Calculated properties

Formula  Method  Remark  Result
cubic Mg2Ge(111) deposited on cubic BaF2(111), fit 3  r²SCAN+rVV10  -  ideal work of separation 0.602 J m-2; shortest nearest-neighbor distance across the interface 1.89 Å; interfacial dipole energy 1.10 eV
cubic HfC(100) deposited on marcasite-type CuSe2(010)  r²SCAN+rVV10  -  ideal work of separation 1.06 J m-2; shortest nearest-neighbor distance across the interface 1.94 Å; work function difference (HfC minus CuSe2) -1.02 eV
Rh(111)/β-YF3-structured YF3(001)  r²SCAN+rVV10  this method failed a lab check: a work of adhesion's change between two substrates  ideal work of separation 0.790 J m-2; W_adh (upper limit 2 × metal surface energy) 0.785 J m-2; contact angle 135 °
Pnma PdGe(101) on P63/mmc Ru(10-10)  r²SCAN+rVV10  -  ideal work of separation 3.81 J m-2; shortest nearest-neighbor distance across the interface 2.38 Å; work function difference (PdGe minus Ru) 0.00844 eV
monoclinic CuAl(001) deposited on rock-salt ThSe(100), fit 2  r²SCAN+rVV10  -  ideal work of separation 1.77 J m-2; shortest nearest-neighbor distance across the interface 2.45 Å; work function difference (CuAl minus ThSe) 1.76 eV
orthorhombic SrZnO2(001) deposited on hexagonal ZnO(11-20), fit 3  r²SCAN+rVV10  -  ideal work of separation 1.51 J m-2; shortest nearest-neighbor distance across the interface 1.99 Å; interfacial dipole energy -1.11 eV
trigonal CaI2(0001) deposited on orthorhombic Sr3P4(010)  r²SCAN+rVV10  -  ideal work of separation 0.233 J m-2; shortest nearest-neighbor distance across the interface 3.49 Å; interfacial dipole energy -0.0937 eV
R-3c InF3(01-12) on R-3m RbErS2(10-14)  r²SCAN+rVV10  -  ideal work of separation 0.764 J m-2; shortest nearest-neighbor distance across the interface 2.16 Å; interfacial dipole energy -0.0421 eV
orthorhombic ScAlN2(100) [wurtzite (11-20)] deposited on cubic MgAl2O4(111)  r²SCAN+rVV10  -  ideal work of separation 2.91 J m-2; shortest nearest-neighbor distance across the interface 1.75 Å; interfacial dipole energy 2.84 eV
β-FeSi2(110) deposited on rhombohedral GeSb2Te4(0001)  r²SCAN+rVV10  -  ideal work of separation 0.731 J m-2; shortest nearest-neighbor distance across the interface 2.56 Å; interfacial dipole energy 0.474 eV
monoclinic ScNbO4(11-1) deposited on monoclinic SrNb2O6(011)  r²SCAN+rVV10  -  ideal work of separation 0.882 J m-2; shortest nearest-neighbor distance across the interface 2.03 Å; interfacial dipole energy 1.55 eV
Fm-3m Pb(100) on R-3m Bi(01-12), fit 3  r²SCAN+rVV10  -  ideal work of separation 0.705 J m-2; shortest nearest-neighbor distance across the interface 3.28 Å; work function difference (Pb minus Bi) -0.211 eV